DFT results

Cd1 Hg1 S2 (Cm, #8), neutral V_Hg center (site 2 of 3), 36-atom supercell; DFT-LDA; largest spin moment on one atom 0.000 μB
MgSO₄ (magnesium sulfate) (Cmcm, #63), neutral Mg_S center, 36-atom supercell; DFT (r2SCAN) (remark: doubtful: two programs disagree under PBEsol); largest spin moment on one atom 0.745 μB